DFT results

At the DFT-PBE level, Na3CuO2 in R-3c, #167 shows an electron effective mass m* of 0.84 m_0. According to AM05, BaPbSr2Ti4O12 in P4/mmm, #123 (remark: doubtful) has an electron effective mass m* of 0.58 m_0. According to PBE+D3(BJ), SnO in Pmn21 has an electron effective mass m* of 0.32 m_0. According to revPBE+D3(BJ), In2GaAl2P5 in R3m has an electron effective mass m* of 0.12 m_0. According to DFT-PBEsol, AlBP2 in P-4m2 has an electron effective mass m* of 0.43 m_0. At the DFT (LDA) level, GeBiSbSe4 in R3m, #160 (remark: doubtful) shows an electron effective mass m* of 0.17 m_0. According to DFT-PBEsol, NaLiNb2O6 in R3m, #160 has an electron effective mass m* of 0.75 m_0. According to DFT-PBEsol, SnS2 in Fdd2 has an electron effective mass m* of 0.29 m_0. According to GLLB-SC, a free-standing 2D crystal of α-mercury(II) iodide in P4_2/nmc, #137 (3 layers) has an electron effective mass m* of 0.27 m_0. At the DFT-PBEsol level, Cs3Sr2PbCl9 in P-3m1, #164 shows an electron effective mass m* of 0.69 m_0. According to DFT-PBEsol, ordered Hf0.5Ti0.5S2 in Pc, #7 (remark: doubtful: the gap is so narrow that the bands may be inverted) has an electron effective mass m* of 0.88 m_0. According to rev-vdW-DF2, MoSeTe in C2/m, #12 has an electron effective mass m* of 0.56 m_0. At the DFT (LDA) level, Hf3Se5S in P31m shows an electron effective mass m* of 0.46 m_0. At the DFT-PBEsol level, In2SiGeO7 in Cm, #8 shows an electron effective mass m* of 0.29 m_0. At the DFT (LDA) level, a free-standing 2D crystal of alpha-germanium monoselenide in Pnma, #62 (3 layers) shows an electron effective mass m* of 0.92 m_0. According to DFT-PBEsol, Mg2Sn3Ge3O8 in Pm, #6 has an electron effective mass m* of 0.43 m_0.